Simulation summary

Calculations on the reaction O-H* + HfCp(NMe2)3 → O-Hf(C5H5)(NMe2)2* + HNMe2 (HfCp(NMe2)3 = (cyclopentadienyl)tris(dimethylamido)hafnium) at a full inhibitor layer of methanesulfonic acid (bound by MeSO3H + OH* → CH3SO3* + H2O; 4.2 per nm²), less one molecule per cell, on amorphous HfO2 with 6.7 OH per nm² (1.19 nm² cell) with r²SCAN+rVV10 (remark: a spectator ligand has slipped on or left its metal; an unconfirmed saddle; one patch of a glass that a learned potential made; the reference layer relaxed to a lower form) yield a reacting H-N distance at the transition state of 1.03 Å, a reacting Hf-O distance at the transition state of 2.55 Å, a reacting O-H distance at the transition state of 1.73 Å and a reacting Hf-N distance at the transition state of 2.34 Å. With r²SCAN+rVV10, we obtain for the reaction O-H* + Hf(NMe2)4 → O-Hf(NMe2)3* + HNMe2 (Hf(NMe2)4 = tetrakis(dimethylamido)hafnium) at a full inhibitor layer of bis(dimethylamino)dimethylsilane (bound by SiMe2(NMe2)2 + H* → SiC4H12N* + C2H7N; 1.8 per nm²), less one molecule per cell, on amorphous Al₂O₃ with 7.2 OH per 100 Å² of surface (slab cell with a surface area of 1.11 nm²) (remark: one patch of a glass that a learned potential made; the slab has a lower form) a reacting H-N distance at the transition state of 1.51 Å, a reacting Hf-O distance at the transition state of 2.19 Å, a reacting O-H distance at the transition state of 1.08 Å and a reacting Hf-N distance at the transition state of 2.21 Å.